Compound  Case  Method  Remark  Result
an O vacancy with Mg in place of Hf beside it near the interface of amorphous HfO2 on amorphous SiO2  0.3 Å into the amorphous HfO2 from interface 1  r²SCAN  one site in one model; the glass itself may hold the carrier; the same calculation in HSE06 missed its lab check  E(0/-2) − E_V, with E_V of amorphous HfO2 3.63 eV
O vacancy in the vicinity of the a-Al2O3/a-HfO2 interface  0.1 Å from interface 1 in a-Al2O3, coordinated by 1 Al and 2 Hf  HSE06  one site in one model; one charge is only metastable; the glass itself may hold the carrier; this method missed its lab check  E(-1/-2) − E_V, with E_V of amorphous HfO2 5.53 eV; CTL (-1/-2) depth below the a-HfO2 CBM 0.02 eV; E(-1/-2) − E_V, with E_V of amorphous Al2O3 5.68 eV; CTL (-1/-2) depth below the a-Al2O3 CBM -0.24 eV